[HSE06-D3(BJ) on r²SCAN+rVV10 geometries] one S atom on free-standing monolayer h-BN with a divacancy, at the transition state for passing through (remark: bonds of the sheet break open; the top is no saddle, but the path's highest minimum): computed HOMO–LUMO gap at the Γ point in a periodic sheet of 70 atoms = 3.82 eV